Calculated properties

DFT (LDA) gives HfGe₅N₄O₆ (Cm) (remark: doubtful: it includes the strain energy of another functional's geometry) a formation energy referenced to the Cmcm phases of Hf₃N₂O₃ and Ge₃N₂O₃ of 66.52 meV/atom.

hybrid DFT (HSE06) predicts that Hf₃Ge₃N₄O₆ (Amm2) (remark: doubtful: it includes the strain energy of another functional's geometry) has a formation energy referenced to the Cmcm phases of Hf₃N₂O₃ and Ge₃N₂O₃ of 110.5 meV/atom.